Computed values

Calculations on an O atom (bonded to 2 In and 1 Ga; 3.17 Å from the defect) at interstitial H (charge +1; as a hydroxyl; nearest metals Zn at 2.5 Å, Ga at 2.5 Å, In at 2.6 Å, In at 3.4 Å and In at 3.4 Å) in non-crystalline InGaZnO₄ with DFT-r2SCAN (remark: not checked against measurements; a learned potential made the glass; without the cell's charged background, about 0.2 eV higher per unit of positive charge; with the core hole its sign may differ) yield an initial-state O 1s core-level shift (CLS) from the mean O binding energy in the defect-free film of -0.30 eV and an initial-state ΔBE(O 1s) vs. the same atom without the defect of 0.04 eV.